Calculated properties

lithium silver selenide LiAg3Se2 in C2/m / PBEsol / crystal density: 6.785 g/cm3 / avg. NN distance r_NN: 2.619 Å / lattice constant a: 15.33 Å / cell parameter along the b axis: 4.140 Å / c-axis length: 8.688 Å / β (conventional cell): 119.8 deg
zirconium germanate (ZrGeO4) in I41/a, (001) surface plane, 7.9 Å film / PBE / ionization potential: 7.48 eV
Pt5CdAs in P4/mmm, neutral Cd-on-As antisite, 28-atom cell, from the pure elements / PBE (remark: doubtful) / formation energy E_f: 2.25 eV
Mg2Cd3ZnO6 in C2/m / revPBE (remark: doubtful) / m_h* (harmonic average over directions): 0.953 mₑ
Re3MoSb2S4 in Pm / SCAN (remark: doubtful: it includes the strain energy of another functional's geometry) / E_form: -0.24 eV per atom
rutile SnO2 in P42/mnm, (110) surface, 10.1 Å film / r2SCAN / surface energy: 1.40 J m⁻²
cobalt nickel silicide CoNi3Si8 in Pmmm / LDA (VWN) / DOS near E_F (about ±0.4 eV): 0.184 states/eV per atom
Sn3Ge5 in R3m, neutral F interstitial, 32-atom cell / PBEsol / DOS near E_F (about ±0.4 eV): 0.117 states/eV per atom
magnesium cadmium telluride MgCdTe2 in P3m1, (11-20) surface plane, 9.3 Å film / PBE / ionization potential: 5.66 eV
SnSi5C6 in P31m / mBJ / theoretical width of the largest electronic gap close to E_F: 3.381 eV / theoretical highest occupied to lowest unoccupied eigenvalue gap: 3.381 eV
ruthenium palladium silicide RuPdSi4 in R-3m / revTPSS / DOS near E_F (about ±0.4 eV): 0.363 states/eV per atom
Pt2SiGe in Pmc21 / PET-OMat-S (machine-learned potential) / atomic volume: 16.1 A^3/atom
wurtzite cadmium selenide in P63mc, (10-10) surface plane, 11.4 Å film / WC / ionization potential: 5.77 eV [measured: CdSe (wurtzite, P63mc): ionisation energy = 6.62 eV (photothreshold)]
Mn2SeTe in R3m, (11-20) surface plane, 6.3 Å film / PBEsol (remark: not the ground state) / work function φ: 4.99 eV
intermetallic InPb in R-3m, (11-20) surface plane, 7.0 Å film / RPBE / theoretical E_g: 0.00 eV [measured: bulk InPb (phase not stated): band gap = 0 eV (a metal, no gap)]
Ni7PtGeSi3 in Pm / LDA / atomic volume: 11.1 A^3/atom